Sc-substituted wurtzite AlN (33.3% cation-site substitution), (0001) film at -1% biaxial strain, one quasi-random Al32Sc16N48 cell, uniform polarization reversal through the layered hexagonal structure by r²SCAN+rVV10 => spontaneous polarization (half the charge switched along c) 117.2 μC/cm², mean travel of the anions relative to the cations 1.120 Å, effective charge of an anion over its travel -2.98 e